1. Al6Ga6PdLa4 in Im-3m, No. 229: a learned potential, quasi-harmonic to first order, on a structure that the potential relaxed and DFT didn't thermal expansion coefficient along the c axis at 300 K from a machine-learned potential 13.5 ppm/K
2. MgNi2In in Fm-3m: a learned potential, quasi-harmonic to first order, on a structure that the potential relaxed and DFT didn't thermal expansion coefficient along the c axis at 300 K from a machine-learned potential 15.3 ppm/K
3. VSi2 in P6222: a learned potential, quasi-harmonic to first order, on a structure that the potential relaxed and DFT didn't thermal expansion coefficient along the c axis at 300 K from a machine-learned potential 7.1 ppm/K; vs measured: linear thermal expansion coefficient = 11.2 10⁻⁶/K (C40)
4. nickel disulfide in Fd-3m, No. 227: a learned potential, quasi-harmonic to first order, on a structure that the potential relaxed and DFT didn't thermal expansion coefficient along the c axis at 300 K from a machine-learned potential 5.6 ppm/K
5. Cd3Sc2Ge3S12 in P312: a learned potential, quasi-harmonic to first order, on a structure that the potential relaxed and DFT didn't thermal expansion coefficient along the c axis at 300 K from a machine-learned potential 0.5 ppm/K
6. Re6Ba4O19 in I23, No. 197: a learned potential, quasi-harmonic to first order, on a structure that the potential relaxed and DFT didn't thermal expansion coefficient along the c axis at 300 K from a machine-learned potential 5.6 ppm/K
7. phosphorus oxynitride in P41, No. 76: a learned potential, quasi-harmonic to first order, on a structure that the potential relaxed and DFT didn't thermal expansion coefficient along the c axis at 300 K from a machine-learned potential 8.7 ppm/K
8. V3Co2BeN in Fd-3m: a learned potential, quasi-harmonic to first order, on a structure that the potential relaxed and DFT didn't thermal expansion coefficient along the c axis at 300 K from a machine-learned potential 8.6 ppm/K
9. Th2S3-type titanium(III) oxide: a learned potential, quasi-harmonic to first order, on a structure that the potential relaxed and DFT didn't thermal expansion coefficient along the c axis at 300 K from a machine-learned potential 5.1 ppm/K; vs measured: Ti2O3 (R-3c): linear thermal expansion coefficient = 26 10⁻⁶/K (along c, 283 to 333 K)
10. La3Se4 in I-43d, No. 220: a learned potential, quasi-harmonic to first order, on a structure that the potential relaxed and DFT didn't thermal expansion coefficient along the c axis at 300 K from a machine-learned potential 15.8 ppm/K
11. SnNi2Mg in Fm-3m, No. 225: a learned potential, quasi-harmonic to first order, on a structure that the potential relaxed and DFT didn't thermal expansion coefficient along the c axis at 300 K from a machine-learned potential 16.2 ppm/K
12. CoReZr in Imma, No. 74: a learned potential, quasi-harmonic to first order, on a structure that the potential relaxed and DFT didn't thermal expansion coefficient along the c axis at 300 K from a machine-learned potential 3.0 ppm/K
13. Al4B6O15 in R3, No. 146: a learned potential, quasi-harmonic to first order, on a structure that the potential relaxed and DFT didn't thermal expansion coefficient along the c axis at 300 K from a machine-learned potential 0.1 ppm/K
14. YBO3 in R-3c: a learned potential, quasi-harmonic to first order, on a structure that the potential relaxed and DFT didn't thermal expansion coefficient along the c axis at 300 K from a machine-learned potential 10.7 ppm/K
15. ZnPbCs2F6 in Fm-3m, No. 225: a learned potential, quasi-harmonic to first order, on a structure that the potential relaxed and DFT didn't thermal expansion coefficient along the c axis at 300 K from a machine-learned potential 17.1 ppm/K
16. Be3Co5GeSi in R3m, No. 160: a learned potential, quasi-harmonic to first order, on a structure that the potential relaxed and DFT didn't thermal expansion coefficient along the c axis at 300 K from a machine-learned potential 9.7 ppm/K
17. Al3ScSe6 in P-31c, No. 163: a learned potential, quasi-harmonic to first order, on a structure that the potential relaxed and DFT didn't thermal expansion coefficient along the c axis at 300 K from a machine-learned potential 4.7 ppm/K
18. SnAl6MgSb8 in P-42m, No. 111: a learned potential, quasi-harmonic to first order, on a structure that the potential relaxed and DFT didn't thermal expansion coefficient along the c axis at 300 K from a machine-learned potential 4.1 ppm/K